Zn₂AgLa (space group Pnma, No. 62)
functional: r2SCAN
mean Bader basin volume (La): 23.0 Å³
mean Bader basin volume (Ag): 23.2 Å³
mean Bader basin volume (Zn): 18.6 Å³

GaPtPdTi (space group F-43m, No. 216)
functional: r2SCAN
mean Bader basin volume (Ti): 9.4 Å³
mean Bader basin volume (Pd): 17.3 Å³
mean Bader basin volume (Pt): 21.1 Å³
mean Bader basin volume (Ga): 12.4 Å³

Y4Ta2Ga3C3 (space group C2/c)
functional: r2SCAN
mean Bader basin volume (Y): 15.2 Å³
mean Bader basin volume (Ta): 15.1 Å³
mean Bader basin volume (Ga): 25.7 Å³
mean Bader basin volume (C): 16.1 Å³

Ga₂In₂PdMg₅ (space group P4/mbm, No. 127)
functional: r2SCAN
mean Bader basin volume (Mg): 7.5 Å³
mean Bader basin volume (Pd): 38.2 Å³
mean Bader basin volume (In): 32.0 Å³
mean Bader basin volume (Ga): 33.8 Å³

Bi₃In₄Mg (space group P-1, No. 2)
functional: r2SCAN+rVV10
mean Bader basin volume (Mg): 8.6 Å³
mean Bader basin volume (In): 27.7 Å³
mean Bader basin volume (Bi): 37.0 Å³

InAgTeS (space group I2₁2₁2₁, No. 24)
functional: r2SCAN+rVV10
mean Bader basin volume (Ag): 23.5 Å³
mean Bader basin volume (In): 21.7 Å³
mean Bader basin volume (Te): 40.0 Å³
mean Bader basin volume (S): 28.4 Å³

C2H7NS (space group Cc)
functional: r2SCAN+rVV10
mean Bader basin volume (C): 8.7 Å³
mean Bader basin volume (H): 5.3 Å³
mean Bader basin volume (N): 13.9 Å³
mean Bader basin volume (S): 32.4 Å³

C₁₂H₁₂F₈I₂N₂ (space group P2₁/c, No. 14)
functional: r2SCAN+rVV10
mean Bader basin volume (C): 7.2 Å³
mean Bader basin volume (H): 6.5 Å³
mean Bader basin volume (N): 22.2 Å³
mean Bader basin volume (I): 43.7 Å³
mean Bader basin volume (F): 14.0 Å³

C₇H₆O₃S (space group P2₁/c, No. 14)
functional: r2SCAN+rVV10
mean Bader basin volume (C): 8.8 Å³
mean Bader basin volume (H): 5.7 Å³
mean Bader basin volume (O): 15.2 Å³
mean Bader basin volume (S): 23.9 Å³

Ga₂InMg (space group P4/mmm, No. 123)
functional: r2SCAN
mean Bader basin volume (Mg): 6.9 Å³
mean Bader basin volume (In): 25.6 Å³
mean Bader basin volume (Ga): 23.9 Å³

Mg₃Tl₄Cl₁₀ (space group I4/mmm, No. 139)
functional: r2SCAN+rVV10
mean Bader basin volume (Tl): 30.8 Å³
mean Bader basin volume (Mg): 5.3 Å³
mean Bader basin volume (Cl): 29.0 Å³

Y3MgAg4 (space group P4/mmm)
functional: r2SCAN
mean Bader basin volume (Y): 16.8 Å³
mean Bader basin volume (Mg): 7.8 Å³
mean Bader basin volume (Ag): 30.6 Å³

Zn₂PdMgSc₄ (space group R-3m, No. 166)
functional: r2SCAN
mean Bader basin volume (Sc): 12.9 Å³
mean Bader basin volume (Mg): 9.3 Å³
mean Bader basin volume (Pd): 29.6 Å³
mean Bader basin volume (Zn): 31.9 Å³

PdSrGe (space group I4₁md, No. 109)
functional: r2SCAN
mean Bader basin volume (Sr): 19.4 Å³
mean Bader basin volume (Pd): 27.0 Å³
mean Bader basin volume (Ge): 25.7 Å³

Zn₂Ba (space group C2/c, No. 15)
functional: r2SCAN
mean Bader basin volume (Ba): 28.3 Å³
mean Bader basin volume (Zn): 24.5 Å³

SnIn₅Sr₅ (space group P-6m2, No. 187)
functional: r2SCAN
mean Bader basin volume (Sr): 23.6 Å³
mean Bader basin volume (In): 34.8 Å³
mean Bader basin volume (Sn): 68.3 Å³